First-principles data

When defect complex V_O + 2 H near the heterointerface of an amorphous HfO2 film on amorphous In2O3 (2.4 Å into the amorphous In2O3 from interface 1) is calculated with r2SCAN meta-GGA (remark: one site in one model; one charge is only metastable; the glass itself may hold the carrier; the passivant doesn't stay bonded at the defect; a nearby site is lower; a lower state of another sort isn't counted; the same calculation in HSE06 missed its lab check), the (+4/+2) charge transition level above the VBM of amorphous In2O3 is 1.43 eV.
When substitutional W on the Pd site in amorphous Pd80Si20 (mean over sites) is calculated with r2SCAN meta-GGA (remark: not checked against measurements; a learned potential made the glass; only 2 sites gave a value; sites were chosen for an easy hop of the host's atom), the binding energy to a neighboring Pd vacancy (positive = attractive) is -0.27 eV.
When an O atom (bonded to 3 Ga; 3.26 Å from the defect) at interstitial H (charge +1; as a hydroxyl; nearest metals Ga at 2.4 Å, Ga at 2.5 Å, Ga at 2.6 Å, Ga at 2.7 Å and Ga at 3.2 Å) in amorphous-phase Ga2O3 is calculated with LAK on r²SCAN geometries (remark: such values missed their lab check; a learned potential made the glass), the electric quadrupole coupling constant C_Q of the O-17 nucleus is 6.85 MHz.
We ran LAK on r²SCAN geometries on an O atom (bonded to 2 Ga and 1 Zn; 2.94 Å from the defect) at an O vacancy holding one H (charge -1; as H on metal; the missing O was bonded to 2 Ga and 1 Zn; nearest metals Zn at 1.2 Å, Ga at 1.8 Å, Ga at 2.2 Å, Zn at 3.1 Å and Zn at 3.6 Å) in amorphous mixed oxide of indium, gallium and zinc in the atomic proportions 1:3:2 (remark: such values missed their lab check; a learned potential made the glass; metals trap two of the electrons, and in HSE06 such forms are almost never as stable as charge +1; includes a lasting rearrangement of the glass) and found that its electric quadrupole coupling constant C_Q of the O-17 nucleus is 4.14 MHz.
When the reaction O-H* + Zr(NMe2)4 → O-Zr(NMe2)3* + HNMe2 (Zr(NMe2)4 = tetrakis(dimethylamido)zirconium) on hydroxylated monoclinic ZrO2 (-111) surface with a bridging OH density of 4.5 nm⁻² (1.33 nm² cell) is calculated with r²SCAN+rVV10, the transition-state Bader charge of the reacting H atom is 0.58 e, the transition-state Bader charge of the reacting Zr atom is 2.48 e and the transition-state Bader charge of the reacting N atom is -1.22 e.
We ran PBE0-D3(BJ)//ωB97X-D3(BJ) on gaseous N2O (name: nitrous oxide) (remark: this method's mean absolute error is over its lab check's limit; the ion is at best metastable) and found that its adiabatic EA is -0.11 eV.
When the F interstitial adjacent to the H interstitial (F_i–H_i) in monoclinic HfO2 (in its lowest form at each charge) is calculated with HSE06 hybrid DFT (remark: not checked against measurements), the minimum principal component of the elastic dipole tensor for q = 0 (positive = expansive) is 0.6 eV, the second-largest principal component of the elastic dipole tensor for charge state 0 (positive if the defect expands the lattice) is 7.8 eV and the highest principal component of the elastic dipole tensor, P_max (charge state 0, positive for expansion of the host) is 9.1 eV.
When the transition state of the gas-phase reaction CoCp(CO)2 + Si(NH2)4 → Co(NH2)(CO)2 + Si(NH2)3(cyclo[CHCHCHCHCH]) (singlet path; second reactant: a molecular model of an amino group; surface modeled: silicon nitride) is calculated with ωB97X-D3(BJ) (remark: another of the model's groups binds in the highest saddle, which may lie too low), the length of the Co-C bond being cleaved is 3.13 Å, the Co-C Mayer bond order (breaking bond) is 0.00, the length of the Si-N bond being cleaved is 1.80 Å, the Si-N Mayer bond order (breaking bond) is 0.91, the bond-forming Co···N distance is 2.00 Å and the Co–N Mayer bond order (forming bond) is 0.57.
When Si on the N site adjacent to the H interstitial (Si_N–H_i) in beta-Si3N4 (P63/m, No. 176) (charge +1, spin 1/2, on the N site with 3 Si at a mean 1.74 Å, about Cs symmetry, nucleus: Si with 4 N at 1.68 to 1.97 Å and 1 Si at 2.36 Å, 2.36 Å from the atom with the most spin) is calculated with r²SCAN on HSE06 geometries (remark: this charge is never the stable one; the isotropic part lacks core polarization), the ²⁹Si Fermi contact term is 1.51 MHz and the ²⁹Si dipolar hyperfine coupling T (A∥ = a_iso + 2T) is -13.5 MHz.
When Re on Si's site in zinc-blende GeSi (F-43m) is calculated with DD-RSH-CAM, the nearest-neighbour Re–Ge distance, charge state +1 is 2.46 Å, the Re displacement from the ideal lattice site, charge state +1 is 0.15 Å, the nearest-neighbour Re–Ge distance, charge state 0 is 2.41 Å, the Re displacement from the ideal lattice site, charge state 0 is 0.11 Å, the nearest-neighbour Re–Ge distance, charge state -1 is 2.38 Å and the Re displacement from the ideal lattice site, charge state -1 is 0.02 Å.
We ran r2SCAN meta-GGA on 4H-SiC (P63mc) with Bi on 6.25% of the C sites (3.0×10²¹ cm⁻³) (periodic array of neutral dopants, site beside 4 Si (hexagonal), at the undoped r2SCAN lattice, site symmetry 3m, no spin-orbit coupling) (remark: not checked against measurements; another form is close in energy, and other methods may prefer it; the valence band edge is ill-defined) and found that its calculated mean energy of the majority-spin Bi p level in the gap (above the valence band edge) is 0.21 eV, its calculated bottom of the majority-spin Bi p level in the gap (above the valence band edge) is -0.070 eV, its calculated top of the majority-spin Bi p level in the gap (above the valence band edge) is 0.50 eV, its filling fraction of the majority-spin Bi p impurity level within the gap is 100 % and its share on Bi of the majority-spin Bi p level in the gap is 33 %.
We ran HSE06-D3(BJ)//r²SCAN+rVV10 on H2 adsorbed on a full inhibitor layer of (diethylamino)trimethylsilane (bound by SiMe3(NEt2) + H* → SiC3H9* + C4H11N; 2.7 per nm²) on amorphous Al2O3 with 7.2 OH per nm² (1.11 nm² cell) (remark: r2SCAN+rVV10 missed its lab check on layers' densities and losses; one patch of a glass that a learned potential made; the slab has a lower form) and found that its energy change on adsorption of the intact molecule (negative if bound) is -0.07 eV.
When the aqueous conversion of [Cu(C4H4NO2)(H2O)4]⁺ (square pyramidal, doublet, ligand bound by 1 amide N) to [Cu(C4H4NO2)(H2O)5]⁺ (octahedral, doublet, ligand bound by 1 amide N) (balanced by liquid water; ligand, in any protonation state: succinimidate) is calculated with PBE0-D3(BJ)/SMD//B3LYP-D4 with no outer waters (remark: not checked against measurements), the standard Gibbs energy change (ΔG°, 25 °C) is 6.6 kJ mol⁻¹.
We ran DFT (PBEsol) on Mg3Ir (P63/mmc) (r2SCAN structure) and found that its resistivity–mean free path product for transport along a, constant-λ approximation is 16.4 ×10⁻¹⁶ Ω m², its ρλ along the c axis at constant λ is 13.5 ×10⁻¹⁶ Ω m² and its resistivity × mean free path (constant MFP, based on direction-averaged conductivity) is 15.3 ×10⁻¹⁶ Ω m².
We ran ωB97M-V//r²SCAN+rVV10 on CH2 on α-cristobalite SiO2(101) with 4.9 single silanols per nm² (coverage 0.61 per nm², intact) (remark: the same calculation in r2SCAN+rVV10 missed its lab check; at best metastable, as a reacted form is lower in r2SCAN+rVV10) and found that its E_ads (negative for stable adsorption) is -0.80 eV.
When rocksalt MgO ((111) film at 0% biaxial strain, space group Fm-3m, pseudocubic axes a ≤ b ≤ c) is calculated with r²SCAN+rVV10 (remark: this method missed its lab check; r2SCAN+rVV10 missed a lab check of how strain shifts anatase's soft mode), the soft-mode frequency ω_s in the a direction is 412 cm⁻¹, the soft TO mode frequency for E ∥ b is 412 cm⁻¹, the frequency of the soft mode polarized along c is 412 cm⁻¹, the fraction of the a-axis ionic permittivity due to the soft mode is 0.67, the relative weight of the soft mode in the phonon part of the permittivity (E ∥ b) is 0.67 and the relative contribution of the soft mode to the lattice dielectric constant along c is 0.67.
When the O atom (of those within 4 Å) whose 1s level changes most at an O vacancy (charge 0) in amorphous InGaZnO4 of low density (4.75 g/cm³) is calculated with r²SCAN with a full core hole (remark: such values missed their lab check; a learned potential made the glass; some sites aren't minima in HSE06; some sites include a lasting rearrangement of the glass), the 15-site mean of the normalised first moment M_1/M_0 of the O K-edge XAS (528–548 eV integration window, 1 eV broadening, calibrated against the measured ZnO peak) is 538.42 eV, the O K-edge XANES centroid energy (min. of 15 sites, range 528–548 eV, broadening 1 eV, calibrated to the expt. ZnO peak) is 538.08 eV, the maximum over 15 sites of the intensity-weighted mean energy of the O K-edge absorption in the 528–548 eV range, with 1 eV broadening and calibration to the measured ZnO peak is 539.02 eV, the dispersion (1 s.d.) of oxygen K-edge X-ray absorption centroids across 15 sites is 0.22 eV, the intensity-weighted mean energy of the O K-edge absorption from 528 to 548 eV, averaged over the 3 sites bonded to 2 indium and 1 gallium atoms, with 1 eV broadening and calibration to the measured peak of ZnO is 538.43 eV and the centre of gravity of the oxygen K-edge absorption spectrum over 528–548 eV, with 1 eV broadening and calibration to the measured peak of ZnO, averaged across the 4 sites with 1 In, 1 Ga and 1 Zn as bonded neighbours is 538.48 eV.
We ran PBE0-D3(BJ)/SMD//B3LYP-D4 on acid hydrolysis of the Si–O bond in the SiO2 cluster model Si(OSiH3)2Cl-OSiH3 by aqueous H3O⁺ (3 further explicit waters, etchant at 1 mol/L, an alternative to the lowest path found, associative path) (remark: this method missed its lab check; a structure keeps a stray imaginary mode; probably too high, as the hydronium must stay beside the bond) and found that its free energy of activation ΔG_act (25 °C, max. rise from reactants or any prior minimum) is 124.1 kJ mol⁻¹.
We ran r²SCAN+rVV10//rev-vdW-DF2 on CH3N(CH3)CH2CH(CH2)O(ads) → CH3N(CH3)CH2CHCH2(ads) + O(ads) on Al-terminated θ-phase CuAl2(001) (remark: the same calculation in rev-vdW-DF2 missed its lab check; the surface itself rearranges) and found that its intrinsic activation energy of the surface step, from the adsorbed reactant is 0.42 eV.
We ran B2GP-PLYP-D3(BJ)//ωB97X-D3(BJ) on the gas-phase dissociative electron attachment e⁻ + GeMe3(OAc) → GeMe2(OAc)⁻ + CH3 (remark: not checked against measurements) and found that its 0 K thermochemical threshold energy is 1.57 eV.
We ran LDA on r²SCAN geometries on 1/2[1-10](111) slip in GaSb (F-43m, No. 216) (in the shuffle set, with 2×10²⁰ free electrons per cm³) (remark: not checked against measurements) and found that its γ_us (normal relaxation only) is 882 mJ/m².
When the reaction SiH2(g) → SiH2* (addition to dangling bonds; the Si atom bridges the two sites) at two neighbouring atoms of a step's edge (bare C and bare C) on H-precovered 4H-SiC(0001) surface with bilayer steps, bare only where the reaction needs open sites (2.62 nm² cell) is calculated with r²SCAN+rVV10 (remark: not checked against measurements; a structure isn't fully relaxed; one of the step's bonds has already formed), the adsorption energy prior to reaction, negative for binding is -3.73 eV.
When aq. HO2⁻ oxidation of SiH2F-SiH3 (Si-Si bond, Si cluster model) (3 further explicit waters, etchant at 1 mol/L, multistep oxidation) is calculated with PBE0-D3(BJ)/SMD//B3LYP-D4 (remark: this method missed its lab check), the free energy of activation ΔG_act (25 °C, max. rise from reactants or any prior minimum) is 23.4 kJ mol⁻¹ and the log10 of the reaction rate per bond in 1/s from the Eyring equation at 25 °C with 1 M etchant is 8.7.
We ran r²SCAN+rVV10 on the reaction O-H* + Ru(tmm)(CO)3 → O-Ru(CO)3(tmm·H)* (Ru(tmm)(CO)3 = tricarbonyl(trimethylenemethane)ruthenium) at a full inhibitor layer of butylphosphonic acid (bound by BuPO3H2 + OH* → PC4H10O3* + H2O; 1.4 per nm²), less one molecule per cell, on amorphous WO3 with an OH density of 4.1 nm⁻², as a model of native W oxide (1.46 nm² cell) (remark: not checked against measurements; one patch of a glass that a learned potential made) and found that its E(adsorbed products) − E(separated reactants) is -1.43 eV.